First-principles data

At the SevenNet-l3i5 (machine-learned potential) level, Bi1 Sb1 Tl2 (space group P-4m2, #115) shows a Hill-averaged shear modulus G_H of 4.12 GPa, a polycrystalline Young's modulus (Hill) of 11.72 GPa, a second-order elastic constant C11 of 29.13 GPa, a second-order elastic constant C12 of 21.92 GPa, a second-order elastic constant C13 of 23.76 GPa and a second-order elastic constant C33 of 31.44 GPa. According to PBEsol, a nanosheet of Mo1 O3 (under an in-plane biaxial strain of +1.2%) has a strain energy E_s of 1.915 meV per atom and an average in-plane stress (tensile positive) of 1.892 N/m. According to PBE+D3(BJ), Br1 Cl1 Cs2 (space group P4/mmm, #123) ((001) biaxial strain, ε = +3.6%) has a strain energy E_s of 9.969 meV per atom and an average in-plane stress (σ_xx + σ_yy)/2 (tensile > 0) of 1.171 GPa. According to LDA, Nb1 S2 Te2 W1 (space group P3m1, #156) (uniaxial strain ∥ [1-100]: +1%, transverse dimensions constant) has a calculated band gap E_g of 0.00 eV. According to EAM (force field), Al7 Pt1 (space group Cmmm, #65) (remark: without LO-TO splitting) has a highest phonon wavenumber at q = 0 (without LO–TO splitting) of 307 cm-1. According to MACE-MPA-0 (machine-learned potential), Ge6 Mo5 Pb1 (space group P3m1, #156) has a ΔH_f of 0.32 eV/atom. At the LDA+U level, Li2FeO3 (space group Cmc21) (+2% biaxial strain in the (100) plane) shows a maximum site-projected spin moment of 3.348 Bohr magnetons. At the GW (G₀W₀@PBEsol) level, Hf1 O6 Pb2 Ti1 (space group P4/mmm, #123) shows a calculated band gap E_g of 2.82 eV.